Relaxed structures from a DFT study of interstitial O near the interface of amorphous Al2O3 on amorphous SiO2

They can include metastable forms and reference structures, such as a clean host or a free molecule. Learned potentials proposed many of the starting structures, and made any amorphous part.

A periodic cell (Al52O149Si35, charge -1, net moment 1 μB), relaxed in r2SCAN:
236
Lattice="11 0 0 0 11 0 0 0 24.3453" pbc="T T T"
Al 5.331 0.9 0.121
Al 2.436 2.751 0.125
Al 2.326 8.415 0.093
O 2.814 6.198 0.229
Si 7.107 7.313 0.28
O 0.968 1.821 0.402
O 4.151 8.602 0.394
O 4.027 2.036 0.48
Si 8.852 5.043 0.458
Al 5.934 4.696 0.578
O 2.392 10.224 0.687
Al 0.858 0.093 0.863
Al 10.444 2.678 0.901
O 6 6.435 1.138
O 9.38 1.399 1.236
O 7.59 4.258 1.178
Al 9.824 7.647 1.301
O 8.06 8.175 1.316
O 5.116 0.089 1.728
O 9.504 5.913 1.704
O 1.786 7.92 1.718
Al 3.856 9.852 1.735
O 2.539 3.487 1.762
Al 2.29 6.235 1.929
O 5.35 3.984 2.053
Al 4.105 2.812 2.167
O 10.799 3.414 2.471
Al 8.42 1.151 2.61
O 0.607 10.727 2.603
O 10.476 8.381 2.7
Al 5.346 6.698 2.844
O 7.448 10.703 2.836
O 1.114 5.395 2.917
O 5.717 8.389 2.884
Al 7.368 8.957 2.918
O 6.986 2.165 3.042
Al 7.047 4.016 3.017
Al 1.24 9.036 3.033
Al 10.21 5.014 3.085
O 3.626 6.311 3.129
Al 1.445 3.571 3.168
Al 5.851 0.739 3.275
O 3.06 9.672 3.292
O 4.315 1.842 3.614
O 8.637 4.269 3.826
O 6.273 5.55 3.826
Al 0.173 0.703 4.006
O 9.482 1.233 4.033
O 1.395 1.957 4.081
O 8.307 8.216 4.187
O 2.757 3.878 4.362
Al 10.143 7.855 4.436
O 10.167 6.098 4.462
O 5.477 10.678 4.646
Al 3.01 5.577 4.709
O 0.911 8.411 4.659
Al 3.828 10.025 4.873
Al 3.048 2.155 4.952
Al 9.086 5.1 5.498
O 0.132 10.743 5.503
O 2.916 0.414 5.551
Al 9.057 1.975 5.575
O 10.579 3.202 5.681
Al 6.131 5.816 5.658
O 4.38 5.394 5.751
O 3.421 8.604 5.822
O 7.142 1.48 5.929
O 7.839 6.199 5.927
O 1.976 6.289 5.899
Al 7.775 7.988 5.957
Al 6.524 10.826 6.129
Al 1.719 8.074 6.218
O 7.915 9.789 6.211
O 5.969 7.565 6.266
O 9.805 8.238 6.253
O 8.601 3.525 6.375
Al 1.519 0.08 6.558
O 6.172 4.168 6.561
Al 9.633 10.134 6.631
O 3.424 2.738 6.757
O 9.487 0.956 6.902
Al 4.481 4.158 7.026
Al 7.113 2.823 7.065
O 10.028 5.505 7.051
O 5.381 9.97 7.092
Al 4.547 8.251 7.182
Al 10.683 3.932 7.356
O 1.674 9.63 7.448
O 1.411 4.225 7.632
O 1.108 1.348 7.703
Al 2.02 5.957 7.756
Al 10.197 7.143 7.766
O 0.948 7.375 7.765
O 3.72 6.721 7.92
Al 2.183 2.707 8.152
O 9.859 10.14 8.405
Al 10.4 0.987 8.458
O 8.587 7.731 8.505
O 10.094 2.847 8.626
O 6.647 2.638 8.699
O 4.486 4.329 8.788
O 3.991 9.077 8.789
O 7.173 10.944 8.842
Al 5.54 10.073 8.866
Al 2.322 9.508 9.107
Al 8.22 9.502 9.302
O 4.849 0.632 9.466
O 8.024 4.656 9.455
Al 4.114 6.037 9.536
O 10.396 6.336 9.529
Al 6.199 4.202 9.62
O 2.234 5.654 9.637
Al 8.601 6.332 9.667
O 6.481 8.766 9.75
O 1.86 2.815 9.923
O 2.301 0.018 10.021
Al 6.526 1.298 9.976
Al 9.063 3.31 9.969
O 5.917 5.955 9.968
O 10.749 0.868 10.288
O 1.874 8.272 10.41
O 8.343 1.722 10.502
Al 0.603 6.961 10.671
Al 1.962 4.37 10.841
Al 4.017 0.153 10.948
O 8.771 10.088 10.885
Al 1.478 1.338 10.958
O 4.182 7.172 10.962
Al 6.137 7.497 10.972
Si 9.35 0.533 11.146
O 6.061 3.096 11.056
O 8.083 7.035 11.192
O 9.95 4.011 11.274
O 5.865 0.419 11.596
Si 3.116 8.234 11.574
O 10.576 7.876 11.741
O 3.815 9.623 11.737
O 3.36 4.096 11.775
O 1.175 5.67 11.945
O 3.096 1.222 12.017
O 0.808 2.065 12.444
Si 9.217 7.364 12.384
Si 6.439 3.351 12.636
O 7.711 4.304 12.633
O 6.096 8.036 12.631
O 9.533 0.886 12.7
Si 9.315 4.411 12.71
O 2.417 7.705 12.939
O 9.531 5.941 13.116
Si 6.12 0.519 13.201
Si 3.674 4.079 13.341
Si 10.559 1.919 13.437
O 6.83 1.97 13.391
Si 1.757 6.302 13.396
O 5.285 4.133 13.463
O 8.591 8.355 13.472
Si 3.249 1.214 13.647
O 9.916 3.372 13.786
Si 7.021 8.674 13.753
O 6.93 10.3 13.85
O 4.696 0.592 13.97
O 2.892 5.332 14.016
O 3.156 2.755 14.134
O 2.195 0.271 14.422
O 0.646 6.53 14.539
O 10.85 1.281 14.892
O 6.667 8.016 15.194
Si 1.08 0.508 15.562
Si 0.025 6.511 16.026
O 0.617 10.12 16.212
O 9.878 5.395 16.335
O 10.348 7.935 16.413
O 1.704 1.383 16.746
Si 6.81 7.91 16.78
O 1.243 6.235 17.043
O 7.825 6.731 17.246
Si 10.768 9.244 17.256
O 7.146 9.44 17.295
O 5.429 7.319 17.375
O 8.171 1.223 17.518
Si 8.854 5.545 17.599
O 1.641 3.736 17.728
O 8.197 4.044 17.859
O 9.535 10.055 17.896
O 3.175 8.282 18.007
Si 8.035 10.625 17.994
Si 1.806 2.193 18.104
Si 1.849 5.265 18.165
O 3.422 5.653 18.242
Si 4.207 7.078 18.353
Si 8.016 2.549 18.503
O 0.647 8.821 18.544
O 3.264 1.934 18.767
O 9.667 6.125 18.896
Si 2.152 8.927 19.071
O 0.729 1.651 19.218
O 6.54 2.294 19.172
O 2.549 10.458 19.302
O 7.369 10.793 19.481
O 1.069 5.415 19.587
O 9.066 2.437 19.759
Si 3.324 0.748 19.868
O 4.666 7.158 19.921
O 4.85 0.367 20.089
Si 6.357 0.931 20.063
Si 10.609 5.807 20.188
O 2.301 8.07 20.433
Si 0.817 1.365 20.831
O 9.737 4.691 20.959
Si 3.606 7.414 21.125
O 2.426 1.246 21.159
Si 9.562 3.129 21.15
O 0.073 0.056 21.403
O 10.883 6.849 21.37
O 6.629 1.246 21.595
O 0.034 2.574 21.563
O 3.27 6.078 21.95
O 4.268 8.494 22.121
O 9.865 8.966 22.188
O 8.485 2.868 22.332
Si 10.936 7.826 22.649
Si 10.128 10.491 22.617
O 8.743 0.301 22.749
Si 7.689 1.518 22.765
O 1.454 8.289 22.977
O 2.419 3.935 23.256
Si 3.352 5.239 23.33
Si 5.032 9.045 23.397
O 5.123 10.615 23.359
O 4.894 4.786 23.59
O 6.462 8.289 23.551
O 7.981 6.125 23.908
O 6.82 1.712 24.112
O 10.413 7.282 24.085
O 10.812 10.4 24.064
O 9.941 4.038 24.263

A periodic cell (Al52O149Si35, charge -1, net moment 1 μB), relaxed in r2SCAN:
236
Lattice="11 0 0 0 11 0 0 0 24.3453" pbc="T T T"
Al 2.506 2.717 0.147
Al 2.332 8.533 0.105
Al 5.366 0.838 0.194
O 2.867 6.007 0.228
Si 7.149 7.27 0.249
O 1.028 1.805 0.445
O 4.165 8.501 0.364
Si 8.914 5.016 0.473
O 4.07 1.984 0.554
Al 5.982 4.623 0.56
O 2.512 10.211 0.761
Al 0.98 0.076 0.901
Al 10.504 2.671 0.916
O 6.054 6.378 1.108
O 7.64 4.239 1.183
O 9.414 1.428 1.278
Al 9.845 7.632 1.304
O 8.069 8.154 1.305
O 9.598 5.887 1.713
O 1.748 7.842 1.655
O 5.211 0.023 1.789
O 2.574 3.489 1.774
Al 2.329 6.176 1.867
Al 4.12 9.625 1.865
O 5.383 3.958 2.057
Al 4.131 2.787 2.222
O 10.888 3.491 2.45
O 0.64 10.654 2.608
Al 8.464 1.185 2.661
O 5.645 8.437 2.68
O 10.467 8.361 2.719
Al 5.364 6.686 2.766
Al 7.348 8.983 2.876
O 7.526 10.714 2.912
Al 7.053 3.999 3.017
O 3.668 6.33 3.046
Al 1.261 8.958 3.017
O 7.013 2.164 3.07
Al 1.494 3.493 3.212
Al 10.202 4.988 3.16
O 1.332 5.395 3.151
O 3.072 9.522 3.3
Al 5.894 0.724 3.374
O 4.362 1.772 3.64
O 8.64 4.282 3.784
O 6.232 5.571 3.828
Al 0.223 0.655 3.982
O 9.59 1.34 4.03
O 1.484 1.863 4.022
O 8.227 8.189 4.152
O 2.884 3.776 4.336
Al 10.094 7.851 4.434
Al 2.849 5.521 4.476
O 10.157 6.103 4.5
O 5.448 10.47 4.579
O 0.904 8.355 4.666
Al 3.79 9.956 4.872
Al 3.102 2.078 4.968
Al 9.422 2.292 5.519
Al 9.053 5.049 5.537
O 0.122 10.729 5.501
O 2.916 0.351 5.577
O 10.715 3.497 5.581
Al 6.085 5.858 5.643
O 4.182 5.49 5.708
O 6.527 1.461 5.908
O 7.805 6.206 5.901
O 2.096 6.265 5.907
Al 7.738 8 5.94
O 3.386 8.576 5.869
Al 6.386 10.781 6.12
O 8.354 3.482 6.226
Al 1.701 8.124 6.23
O 9.738 8.28 6.222
O 7.839 9.818 6.174
O 5.919 7.563 6.268
O 5.966 4.253 6.502
Al 1.495 0.072 6.575
Al 9.542 10.238 6.55
O 9.423 1.073 6.772
O 3.37 2.722 6.769
Al 6.909 2.806 6.889
Al 4.315 4.217 7.031
O 9.928 5.523 7.111
O 5.311 9.909 7.121
Al 4.515 8.246 7.228
Al 10.766 4.021 7.27
O 1.625 9.621 7.482
O 0.891 7.328 7.644
O 1.066 1.371 7.672
O 1.468 4.283 7.663
Al 10.125 7.184 7.733
Al 2.013 5.986 7.863
O 3.696 6.714 7.963
Al 2.157 2.706 8.164
O 9.775 10.251 8.318
Al 10.326 1.071 8.374
O 10.096 2.931 8.52
O 8.536 7.788 8.481
O 6.592 2.71 8.6
O 4.394 4.351 8.798
O 3.938 9.078 8.835
O 7.101 10.977 8.812
Al 5.481 10.096 8.88
Al 2.288 9.55 9.137
Al 8.163 9.555 9.256
O 4.786 0.672 9.439
O 7.993 4.721 9.433
O 10.372 6.448 9.523
Al 6.173 4.23 9.554
Al 4.072 6.03 9.605
O 2.164 5.716 9.695
Al 8.573 6.389 9.651
O 6.437 8.791 9.744
Al 6.47 1.374 9.887
O 1.807 2.849 9.921
Al 9.058 3.376 9.871
O 2.259 0.064 10.015
O 5.866 5.967 9.98
O 10.707 0.933 10.219
O 8.317 1.784 10.394
O 1.824 8.309 10.418
Al 0.559 7.006 10.713
O 8.746 10.138 10.822
Al 3.989 0.204 10.947
Al 1.427 1.371 10.937
Al 1.872 4.39 10.864
O 6.016 3.098 10.981
O 4.14 7.202 10.989
Al 6.105 7.524 10.97
Si 9.306 0.594 11.065
O 9.962 4.05 11.2
O 8.047 7.081 11.179
O 5.821 0.446 11.562
Si 3.075 8.274 11.584
O 3.313 4.154 11.747
O 3.761 9.67 11.733
O 10.537 7.925 11.776
O 3.059 1.274 12.002
O 1.119 5.699 11.978
O 0.765 2.085 12.424
Si 9.172 7.394 12.386
O 7.698 4.305 12.508
O 9.468 0.938 12.624
Si 6.415 3.367 12.555
Si 9.297 4.43 12.637
O 6.055 8.064 12.628
O 2.362 7.749 12.943
O 9.485 5.954 13.084
Si 6.084 0.549 13.165
O 6.802 2 13.336
Si 3.663 4.13 13.308
Si 10.5 1.933 13.396
O 5.278 4.173 13.385
Si 1.73 6.334 13.412
O 8.545 8.375 13.479
Si 3.22 1.266 13.631
O 9.874 3.394 13.731
Si 6.976 8.705 13.752
O 6.889 10.332 13.827
O 4.666 0.636 13.945
O 2.899 5.385 14
O 3.145 2.811 14.11
O 2.164 0.333 14.415
O 0.621 6.532 14.557
O 10.777 1.264 14.84
O 6.625 8.048 15.192
Si 1.022 0.531 15.536
Si 0.015 6.516 16.052
O 0.6 10.127 16.184
O 9.876 5.395 16.362
O 10.342 7.941 16.434
O 1.594 1.425 16.729
Si 6.803 7.925 16.774
O 1.242 6.244 17.058
O 7.82 6.741 17.225
Si 10.773 9.261 17.256
O 7.157 9.452 17.284
O 5.428 7.328 17.376
O 8.165 1.241 17.534
Si 8.839 5.557 17.615
O 1.672 3.746 17.745
O 8.181 4.059 17.884
O 9.543 10.079 17.895
O 3.192 8.31 18.023
Si 8.039 10.637 17.994
Si 1.792 2.194 18.099
Si 1.846 5.275 18.184
O 3.415 5.676 18.263
Si 4.213 7.094 18.363
Si 8.018 2.561 18.531
O 0.662 8.846 18.541
O 3.263 1.874 18.706
O 9.643 6.149 18.913
Si 2.158 8.919 19.099
O 0.735 1.672 19.238
O 6.556 2.298 19.228
O 2.551 10.438 19.398
O 7.369 10.782 19.478
O 1.041 5.408 19.593
O 9.082 2.452 19.772
Si 3.333 0.757 19.876
O 4.691 7.159 19.923
O 4.859 0.392 20.117
Si 6.378 0.919 20.094
Si 10.589 5.82 20.201
O 2.301 8.006 20.427
Si 0.845 1.417 20.853
O 9.707 4.715 20.977
Si 3.624 7.384 21.129
O 2.458 1.322 21.152
Si 9.556 3.149 21.17
O 10.881 6.865 21.376
O 0.137 0.1 21.453
O 6.691 1.161 21.629
O 0.038 2.616 21.576
O 3.329 6.037 21.951
O 4.274 8.5 22.095
O 9.925 9.008 22.206
O 8.472 2.874 22.344
Si 10.969 7.839 22.656
Si 10.205 10.52 22.666
O 8.83 0.337 22.841
Si 7.72 1.506 22.807
O 1.5 8.268 22.985
O 2.53 3.81 23.193
Si 3.428 5.14 23.298
Si 5.052 8.992 23.386
O 5.175 10.559 23.415
O 4.984 4.714 23.543
O 6.481 8.219 23.513
O 8.06 6.099 23.91
O 6.83 1.693 24.141
O 10.43 7.3 24.084
O 10.924 10.393 24.097
O 9.995 4.015 24.259

A periodic cell (Al52O149Si35, charge -1, net moment 1 μB), relaxed in r2SCAN:
236
Lattice="11 0 0 0 11 0 0 0 24.3453" pbc="T T T"
Al 2.43 2.804 0.104
Al 2.311 8.249 0.113
Al 5.206 0.902 0.159
O 2.755 6.209 0.197
Si 7.09 7.349 0.207
O 4.137 8.518 0.337
O 0.993 1.82 0.406
Si 8.821 5.066 0.4
Al 5.87 4.704 0.548
O 3.96 2.075 0.598
O 2.369 10.087 0.744
Al 10.428 2.703 0.798
Al 0.918 0.075 0.854
O 9.249 1.508 1.056
O 7.531 4.263 1.061
O 5.998 6.455 1.075
Al 9.786 7.645 1.288
O 8.027 8.207 1.27
O 2.502 3.755 1.625
O 9.443 5.919 1.683
Al 3.896 9.692 1.748
O 5.074 10.997 1.701
O 1.777 7.802 1.765
Al 2.305 6.109 1.964
O 5.326 4.029 2.068
Al 3.971 2.982 2.326
O 10.846 3.462 2.324
Al 8.341 1.21 2.457
O 0.605 10.764 2.615
O 10.42 8.424 2.673
Al 5.417 6.726 2.795
O 5.638 8.457 2.761
Al 7.305 9.027 2.821
O 7.387 10.761 2.77
Al 7.012 4.027 2.927
O 1.071 5.416 3.024
Al 1.198 9.026 2.966
O 6.909 2.168 3.1
Al 1.428 3.629 3.087
Al 10.198 5.02 3.052
O 3.734 6.23 3.12
Al 5.755 0.708 3.231
O 3.025 9.56 3.279
O 4.222 1.701 3.523
O 8.697 4.041 3.517
O 9.474 1.431 3.795
O 6.431 5.637 3.767
Al 0.108 0.828 3.944
O 1.344 2.074 4.028
O 3.026 3.759 4.008
O 8.208 8.365 4.144
O 9.983 6.153 4.402
Al 10.021 7.934 4.423
O 0.843 8.432 4.621
Al 3.446 5.31 4.684
O 5.353 10.708 4.692
Al 3.693 10.017 4.839
Al 2.983 2.04 4.868
Al 8.913 2.763 4.882
O 10.865 0.083 5.55
O 2.669 0.314 5.468
O 10.271 3.676 5.615
O 4.81 4.822 5.681
Al 9.103 5.243 5.668
Al 6.332 5.747 5.673
O 7.735 3.926 5.756
O 2.388 6.106 5.786
Al 1.798 7.784 5.909
Al 7.754 8.204 5.912
O 3.347 8.642 5.89
O 7.885 6.422 6.029
O 5.865 7.535 6.133
Al 6.193 0.086 6.245
O 8.47 1.603 6.238
O 9.664 8.261 6.201
O 7.707 10.071 6.179
O 3.256 2.68 6.522
Al 9.233 10.993 6.461
Al 1.32 0.118 6.621
O 5.838 1.808 6.608
Al 4.709 3.569 7.018
Al 7.273 2.757 7.08
Al 4.533 8.157 7.149
O 5.358 9.861 7.215
Al 10.694 4.002 7.301
O 9.883 5.556 7.256
O 1.01 7.285 7.419
O 1.356 4.307 7.589
O 1.23 1.524 7.706
O 6.214 4.234 7.665
Al 2.134 5.902 7.715
Al 10.231 7.298 7.658
O 1.526 9.797 7.684
O 3.799 6.685 7.996
O 9.896 10.925 8.047
Al 2.349 2.939 8.163
O 10.085 2.861 8.528
O 3.817 4.035 8.573
O 8.689 7.897 8.6
Al 10.789 1.231 8.699
O 3.939 9.095 8.763
O 7.414 2.523 8.868
Al 5.577 10.013 8.979
O 7.229 10.773 9.015
Al 2.28 9.643 9.21
Al 6.521 4.182 9.429
O 4.972 0.62 9.5
O 8.206 4.784 9.518
O 10.569 6.556 9.467
Al 4.023 5.791 9.574
Al 8.066 9.301 9.564
O 2.139 5.71 9.687
Al 8.829 6.402 9.651
O 6.375 8.601 9.835
O 1.728 2.84 9.95
Al 8.967 3.184 9.878
O 5.769 5.679 10.032
O 2.435 0.115 10.127
Al 6.709 1.242 10.061
O 10.934 0.812 10.432
O 1.92 8.347 10.444
Al 0.71 6.994 10.704
O 8.492 1.577 10.757
O 6.131 2.979 10.886
Al 1.811 4.365 10.871
O 4.161 7.102 10.945
O 8.999 9.953 10.884
Al 4.123 0.193 11.007
Al 6.071 7.268 11.015
Al 1.614 1.42 11.079
O 10.033 3.904 11.147
O 8.137 7.04 11.151
Si 9.532 0.403 11.254
O 5.931 0.361 11.641
Si 3.179 8.226 11.586
O 3.286 4.09 11.723
O 3.931 9.596 11.692
O 10.636 7.836 11.809
O 1.171 5.684 11.998
O 3.225 1.251 12.109
O 7.745 4.252 12.403
Si 9.262 7.293 12.39
O 0.92 2.141 12.547
Si 6.474 3.299 12.477
Si 9.35 4.314 12.563
O 6.116 7.891 12.653
O 9.811 0.648 12.822
O 2.45 7.723 12.946
O 9.562 5.83 13.037
Si 6.189 0.489 13.241
O 6.869 1.969 13.338
Si 3.712 4.096 13.268
O 5.33 4.142 13.252
Si 1.789 6.314 13.421
Si 10.648 1.887 13.494
O 8.603 8.241 13.497
Si 3.357 1.246 13.742
O 9.822 3.264 13.69
Si 7.036 8.582 13.759
O 6.981 10.221 13.82
O 2.969 5.356 13.979
O 4.79 0.577 14.055
O 3.29 2.802 14.171
O 2.272 0.32 14.492
O 0.678 6.506 14.569
O 10.973 1.431 15.007
O 6.669 7.982 15.214
Si 1.147 0.538 15.632
Si 0.01 6.5 16.044
O 0.583 10.139 16.169
O 9.849 5.394 16.339
O 10.343 7.936 16.392
Si 6.792 7.887 16.804
O 1.81 1.298 16.868
O 1.2 6.218 17.087
Si 10.75 9.257 17.226
O 7.812 6.72 17.288
O 7.109 9.422 17.316
O 5.4 7.281 17.354
O 8.143 1.21 17.54
Si 8.839 5.523 17.621
O 1.627 3.708 17.729
O 8.182 4.023 17.88
O 9.505 10.045 17.869
O 3.158 8.281 17.976
Si 8.006 10.61 18.011
Si 1.82 2.188 18.183
Si 1.82 5.236 18.192
O 3.389 5.641 18.246
Si 4.175 7.066 18.336
Si 7.994 2.531 18.537
O 0.639 8.855 18.509
O 3.257 1.983 18.904
O 9.662 6.087 18.916
Si 2.142 8.942 19.041
O 6.516 2.272 19.201
O 0.714 1.656 19.27
O 2.551 10.468 19.287
O 7.351 10.773 19.501
O 1.046 5.354 19.619
O 9.037 2.419 19.797
Si 3.308 0.732 19.936
O 4.643 7.16 19.894
O 4.834 0.336 20.128
Si 6.339 0.909 20.097
Si 10.587 5.766 20.22
O 2.27 8.072 20.395
Si 0.779 1.339 20.879
O 9.702 4.663 20.996
Si 3.582 7.434 21.095
O 2.381 1.173 21.227
Si 9.526 3.099 21.201
O 10.992 0.04 21.408
O 10.864 6.829 21.379
O 6.605 1.225 21.625
O 0.003 2.551 21.617
O 3.238 6.105 21.923
O 4.264 8.525 22.053
O 9.848 8.942 22.23
O 8.455 2.817 22.382
Si 10.938 7.811 22.659
Si 10.084 10.474 22.652
O 8.671 0.236 22.792
Si 7.641 1.475 22.827
O 1.458 8.272 22.969
O 2.393 3.931 23.175
Si 3.302 5.248 23.287
Si 4.979 9.068 23.359
O 4.984 10.643 23.357
O 6.44 8.353 23.507
O 4.838 4.795 23.564
O 7.993 6.185 23.848
O 6.724 1.671 24.143
O 10.443 7.271 24.105
O 10.804 10.433 24.082
O 9.932 4.097 24.188

A periodic cell (Al52O149Si35, charge -2), relaxed in r2SCAN:
236
Lattice="11 0 0 0 11 0 0 0 24.3453" pbc="T T T"
Al 2.472 2.742 0.129
Al 2.317 8.58 0.104
Al 5.331 0.877 0.169
Si 7.132 7.309 0.204
O 2.907 6.025 0.279
O 4.15 8.551 0.328
O 0.99 1.821 0.395
Si 8.881 5.047 0.434
O 4.056 2.037 0.53
Al 5.944 4.656 0.541
O 2.492 10.257 0.752
Al 0.953 0.111 0.909
Al 10.467 2.686 0.902
O 6.018 6.423 1.045
O 7.602 4.26 1.123
O 9.369 1.433 1.23
Al 9.826 7.66 1.282
O 8.049 8.19 1.264
O 2.535 3.501 1.741
O 9.532 5.928 1.669
O 1.787 7.899 1.663
O 5.18 0.051 1.752
Al 2.302 6.213 1.911
Al 4.101 9.651 1.854
O 5.363 4.008 2.053
Al 4.093 2.849 2.22
O 10.829 3.438 2.447
Al 8.445 1.207 2.638
O 5.62 8.477 2.642
O 0.64 10.722 2.626
Al 5.345 6.724 2.711
O 10.469 8.402 2.68
Al 7.332 9.013 2.846
O 1.125 5.412 2.923
O 7.488 10.744 2.861
Al 7.075 4.04 2.979
Al 1.26 9.015 3.012
O 6.994 2.19 3.078
Al 10.241 5.047 3.084
O 3.663 6.333 3.113
Al 1.457 3.582 3.173
Al 5.853 0.751 3.322
O 3.076 9.568 3.298
O 4.337 1.807 3.608
O 8.665 4.321 3.697
O 6.317 5.671 3.732
Al 0.216 0.727 4.012
O 9.549 1.348 4.02
O 1.444 1.967 4.055
O 8.225 8.229 4.114
O 2.875 3.861 4.247
Al 10.103 7.877 4.406
O 10.144 6.137 4.464
O 0.893 8.408 4.641
O 5.447 10.55 4.591
Al 3.179 5.512 4.69
Al 3.784 9.996 4.882
Al 3.079 2.142 4.956
O 2.896 0.387 5.54
Al 9.3 2.324 5.487
Al 9.088 5.035 5.49
Al 6.166 5.97 5.542
O 0.116 10.803 5.528
O 10.529 3.569 5.622
O 4.619 5.148 5.674
O 7.836 6.226 5.872
O 2.172 6.256 5.87
Al 7.776 8.057 5.909
O 3.421 8.586 5.858
O 8.1 3.508 6.02
O 7.84 9.889 6.125
O 6.32 1.518 6.204
O 5.933 7.612 6.186
Al 1.738 8.044 6.152
O 9.715 8.304 6.19
Al 6.353 10.822 6.16
Al 9.541 10.303 6.534
Al 1.515 0.131 6.607
O 3.365 2.766 6.668
O 9.36 1.135 6.766
Al 6.997 2.775 7.128
Al 4.38 4.16 7.135
O 9.858 5.527 7.124
Al 4.524 8.214 7.241
O 5.354 9.862 7.154
Al 10.692 4.018 7.336
O 1.66 9.653 7.462
O 6.049 4.241 7.567
O 1.36 4.31 7.65
O 0.917 7.349 7.604
O 1.115 1.452 7.697
Al 10.161 7.192 7.697
Al 2.019 5.963 7.755
O 3.751 6.613 7.963
Al 2.282 2.894 8.236
O 9.816 10.285 8.287
Al 10.384 1.084 8.376
O 10.018 2.886 8.54
O 8.576 7.805 8.469
O 3.728 4.139 8.775
O 3.944 9.045 8.838
O 7.202 2.555 8.854
Al 5.521 10.027 8.911
O 7.158 10.868 8.909
Al 2.297 9.557 9.108
Al 8.22 9.477 9.283
Al 6.375 4.202 9.429
O 4.879 0.644 9.451
O 8.073 4.774 9.465
O 10.414 6.471 9.475
Al 3.928 5.874 9.645
Al 8.664 6.402 9.637
O 2.007 5.787 9.731
O 6.431 8.663 9.738
Al 8.892 3.216 9.861
O 2.314 0.07 10.008
Al 6.589 1.243 10.027
O 1.678 2.852 9.957
O 5.707 5.759 9.977
O 10.746 0.848 10.245
O 1.819 8.352 10.418
O 8.363 1.619 10.697
Al 0.625 6.964 10.652
Al 3.998 0.18 10.921
Al 1.429 1.362 10.929
O 6.017 3.042 10.905
Al 1.758 4.373 10.87
Al 6.049 7.391 10.938
O 8.854 9.979 10.851
O 4.104 7.154 10.962
O 9.908 3.943 11.148
Si 9.412 0.429 11.161
O 8.041 7.009 11.16
O 5.836 0.369 11.59
Si 3.075 8.264 11.559
O 3.259 4.183 11.697
O 3.789 9.646 11.734
O 10.553 7.817 11.76
O 3.099 1.262 11.995
O 1.066 5.649 12.014
O 0.8 2.077 12.448
Si 9.18 7.301 12.364
Si 6.386 3.324 12.487
O 7.653 4.28 12.462
Si 9.26 4.342 12.576
O 6.048 7.968 12.604
O 9.679 0.666 12.737
O 2.355 7.722 12.915
O 9.476 5.856 13.068
Si 6.09 0.505 13.185
O 6.79 1.972 13.309
Si 3.632 4.12 13.254
O 5.246 4.132 13.312
Si 10.544 1.868 13.42
Si 1.712 6.316 13.394
O 8.541 8.282 13.462
Si 3.237 1.253 13.619
O 9.775 3.272 13.675
Si 6.973 8.628 13.713
O 6.884 10.262 13.818
O 4.678 0.621 13.974
O 2.887 5.367 13.988
O 3.137 2.802 14.082
O 2.186 0.313 14.409
O 0.619 6.538 14.559
O 10.866 1.366 14.93
O 6.615 8 15.175
Si 1.079 0.533 15.556
Si 0.01 6.512 16.042
O 0.595 10.128 16.164
O 9.869 5.392 16.357
O 10.34 7.936 16.438
O 1.722 1.343 16.779
Si 6.795 7.91 16.755
O 1.228 6.23 17.06
O 7.814 6.735 17.233
Si 10.772 9.266 17.238
O 7.152 9.444 17.254
O 5.424 7.323 17.379
O 8.159 1.237 17.519
Si 8.839 5.554 17.611
O 1.672 3.722 17.728
O 8.181 4.054 17.884
O 9.538 10.078 17.875
O 3.184 8.302 18.011
Si 8.031 10.628 17.968
Si 1.833 2.181 18.117
Si 1.841 5.255 18.171
O 3.408 5.663 18.247
Si 4.202 7.084 18.357
Si 8.021 2.553 18.522
O 0.662 8.873 18.53
O 3.294 1.917 18.773
O 9.648 6.144 18.909
Si 2.159 8.933 19.084
O 0.762 1.659 19.246
O 6.562 2.286 19.223
O 2.573 10.449 19.378
O 7.367 10.765 19.454
O 1.041 5.381 19.586
O 9.092 2.443 19.758
Si 3.349 0.755 19.902
O 4.666 7.146 19.919
O 4.872 0.374 20.129
Si 6.389 0.905 20.087
Si 10.593 5.81 20.196
O 2.288 8.023 20.415
Si 0.855 1.41 20.865
O 9.702 4.708 20.967
Si 3.607 7.407 21.129
O 2.465 1.295 21.182
Si 9.562 3.14 21.16
O 10.893 6.856 21.368
O 0.135 0.105 21.469
O 6.716 1.147 21.615
O 0.05 2.623 21.564
O 3.303 6.084 21.98
O 4.274 8.546 22.052
O 9.936 9.006 22.188
O 8.484 2.857 22.332
Si 10.98 7.84 22.646
Si 10.204 10.512 22.678
O 8.825 0.32 22.846
Si 7.724 1.497 22.81
O 1.509 8.28 22.972
O 2.491 3.858 23.189
Si 3.409 5.173 23.321
Si 5.035 9.043 23.355
O 5.138 10.612 23.372
O 4.965 4.718 23.51
O 6.468 8.276 23.478
O 8.039 6.138 23.86
O 6.816 1.699 24.123
O 10.439 7.312 24.072
O 10.915 10.374 24.111
O 9.967 4.038 24.239
